compound	symmetry	method	result
Y2TeS	R3m	GGA-PBEsol	energy of formation -1.8 eV per atom
NbSbP2O10	P4mm	PET-MAD-S 1.6 (machine-learned potential)	volume 12 Å³ per atom